formula; symmetry; system; functional; remark; result
Ba2Mg; I4/mcm; (101) surface, 8.4 Å film; DFT (PBEsol); -; "average distance from each atom to its closest neighbor 3.559 Å; film thickness t from the outermost nuclear positions 6.453 Å; closest atom–atom distance 3.355 Å"
orthorhombic FeNbO4; Cmmm; (100) surface plane, thickness t = 6.5 Å; DFT (PBEsol); not the ground state; "average distance from each atom to its closest neighbor 1.868 Å; film thickness t from the outermost nuclear positions 6.075 Å; closest atom–atom distance 1.794 Å"
monoclinic PdAu4; C2/m; (001) surface plane, thickness t = 6.0 Å; DFT (PBEsol); -; "average distance from each atom to its closest neighbor 2.760 Å; film thickness t from the outermost nuclear positions 4.549 Å; closest atom–atom distance 2.751 Å"
B20 OsSi; -; (001) surface plane, thickness t = 9.6 Å; DFT (r2SCAN); -; "average distance from each atom to its closest neighbor 2.370 Å; film thickness t from the outermost nuclear positions 8.271 Å; closest atom–atom distance 2.292 Å"
tetragonal LaPd2Al2; P4/nmm; (100) surface plane, thickness t = 4.4 Å; DFT (PBEsol); -; "average distance from each atom to its closest neighbor 2.566 Å; film thickness t from the outermost nuclear positions 2.667 Å; closest atom–atom distance 2.472 Å"
orthorhombic Fe2Co; Fmmm; (010) surface plane, thickness t = 4.0 Å; DFT (PBEsol); -; "average distance from each atom to its closest neighbor 2.357 Å; film thickness t from the outermost nuclear positions 1.944 Å; closest atom–atom distance 2.287 Å"
rhombohedral Mo2As2O; R-3m; (0001) surface plane, thickness t = 6.3 Å; DFT (PBEsol); -; "average distance from each atom to its closest neighbor 2.093 Å; film thickness t from the outermost nuclear positions 4.793 Å; closest atom–atom distance 1.816 Å"
CoPtAl2; P4/mmm; (110) surface, 8.5 Å film; DFT (PBE); -; "average distance from each atom to its closest neighbor 2.492 Å; film thickness t from the outermost nuclear positions 6.498 Å; closest atom–atom distance 2.385 Å"
trigonal MgCdSSe; P3m1; (11-20) surface plane, thickness t = 4.2 Å; DFT (PBEsol); -; "average distance from each atom to its closest neighbor 2.430 Å; film thickness t from the outermost nuclear positions 2.564 Å; closest atom–atom distance 2.383 Å"
fcc Co; -; (110) surface plane, thickness t = 7.5 Å; DFT (PBE); -; "average distance from each atom to its closest neighbor 2.375 Å; film thickness t from the outermost nuclear positions 5.951 Å; closest atom–atom distance 2.362 Å"
orthorhombic InCr3O4Cl4; Fmm2; sheet, 2 layers thick; rev-vdW-DF2; -; "average distance from each atom to its closest neighbor 2.120 Å; separation of the outermost nuclei along the surface normal 13.16 Å; average spacing between adjacent layers 7.918 Å"
BaSrCa8; P4/m; (110) surface, 6.2 Å film; DFT (PBEsol); -; "average distance from each atom to its closest neighbor 3.755 Å; film thickness t from the outermost nuclear positions 4.964 Å; closest atom–atom distance 3.703 Å"
rhombohedral CoPt2NiSi2; R3m; (11-20) surface plane, thickness t = 5.8 Å; DFT (PBE); -; "average distance from each atom to its closest neighbor 2.296 Å; film thickness t from the outermost nuclear positions 3.849 Å; closest atom–atom distance 2.247 Å"
rock-salt NiO; -; (110) surface plane, thickness t = 7.2 Å; DFT (LDA); doubtful; "average distance from each atom to its closest neighbor 1.943 Å; film thickness t from the outermost nuclear positions 5.693 Å; closest atom–atom distance 1.870 Å"
Al2CO; P-6m2; (11-20) surface, 8.6 Å film; DFT (r2SCAN); -; "average distance from each atom to its closest neighbor 1.927 Å; film thickness t from the outermost nuclear positions 7.136 Å; closest atom–atom distance 1.875 Å"
Ni; Fm-3m; (001) surface, 5.2 Å film; DFT (PBEsol); -; "average distance from each atom to its closest neighbor 2.414 Å; film thickness t from the outermost nuclear positions 3.363 Å; closest atom–atom distance 2.414 Å"
Ca4Sb2Se; P-6m2; (11-20) surface, 9.9 Å film; DFT (PBEsol); -; "average distance from each atom to its closest neighbor 2.894 Å; film thickness t from the outermost nuclear positions 8.407 Å; closest atom–atom distance 2.682 Å"
WC-type TaC; P-6m2; (11-20) surface, 9.1 Å film; DFT (PBEsol); -; "average distance from each atom to its closest neighbor 2.158 Å; film thickness t from the outermost nuclear positions 7.325 Å; closest atom–atom distance 2.031 Å"
Pt2SSe2Te; Cm; (010) surface, 3.8 Å film; DFT (PBEsol); -; "average distance from each atom to its closest neighbor 2.323 Å; film thickness t from the outermost nuclear positions 3.260 Å; closest atom–atom distance 2.224 Å"
CdHgZnTe3; Imm2; (010) surface, 4.6 Å film; DFT (PBE); -; "average distance from each atom to its closest neighbor 2.702 Å; film thickness t from the outermost nuclear positions 2.792 Å; closest atom–atom distance 2.595 Å"
monoclinic FeNiSi2; P21; (100) surface plane, thickness t = 13.4 Å; DFT (PBE); doubtful; "average distance from each atom to its closest neighbor 2.324 Å; film thickness t from the outermost nuclear positions 11.80 Å; closest atom–atom distance 2.290 Å"
monoclinic VMoPt4; C2/m; (100) surface plane, thickness t = 8.4 Å; DFT (PBE); -; "average distance from each atom to its closest neighbor 2.696 Å; film thickness t from the outermost nuclear positions 6.808 Å; closest atom–atom distance 2.683 Å"
tetragonal Ni2B; I4/mcm; (100) surface plane, thickness t = 4.9 Å; DFT (r2SCAN); -; "average distance from each atom to its closest neighbor 1.954 Å; film thickness t from the outermost nuclear positions 3.900 Å; closest atom–atom distance 1.924 Å"
ZnGeN2; P3m1; (11-20) surface, 7.9 Å film; DFT (PBEsol); -; "average distance from each atom to its closest neighbor 1.850 Å; film thickness t from the outermost nuclear positions 6.754 Å; closest atom–atom distance 1.738 Å"
Zr; -; (0001) film, ≈13 Å thick, Zr → Ti substitution at the outermost Zr sites; DFT (PBEsol); -; "average distance from each atom to its closest neighbor 2.941 Å; separation of the outermost nuclei along the surface normal 9.692 Å; substituent–host nearest-neighbor distance in the film 2.881 Å"
Ge2N2O; Cmc21; (010) surface, 5.8 Å film; DFT (PBE); -; "average distance from each atom to its closest neighbor 1.774 Å; film thickness t from the outermost nuclear positions 4.382 Å; closest atom–atom distance 1.739 Å"
cubic MnFePtGa; F-43m; (110) surface plane, thickness t = 4.2 Å; DFT (PBE); -; "average distance from each atom to its closest neighbor 2.590 Å; film thickness t from the outermost nuclear positions 2.731 Å; closest atom–atom distance 2.571 Å"
trigonal TiWN; P3m1; (11-20) surface plane, thickness t = 7.5 Å; DFT (PBE); -; "average distance from each atom to its closest neighbor 2.039 Å; film thickness t from the outermost nuclear positions 6.035 Å; closest atom–atom distance 1.973 Å"
cubic TiFe; Pm-3m; (110) surface plane, thickness t = 12.4 Å; DFT (PBEsol); doubtful; "average distance from each atom to its closest neighbor 2.468 Å; film thickness t from the outermost nuclear positions 10.37 Å; closest atom–atom distance 2.365 Å"
monoclinic SnSiO4; C2; (100) surface plane, thickness t = 9.9 Å; DFT (PBE); -; "average distance from each atom to its closest neighbor 1.740 Å; film thickness t from the outermost nuclear positions 9.226 Å; closest atom–atom distance 1.590 Å"
zinc-blende BP; F-43m; (110) surface plane, thickness t = 9.5 Å; DFT (LDA); -; "average distance from each atom to its closest neighbor 1.909 Å; film thickness t from the outermost nuclear positions 8.191 Å; closest atom–atom distance 1.872 Å"
orthorhombic GeTe; Pnma; (001) surface plane, thickness t = 4.3 Å; DFT (PBE); -; "average distance from each atom to its closest neighbor 2.789 Å; film thickness t from the outermost nuclear positions 2.313 Å; closest atom–atom distance 2.789 Å"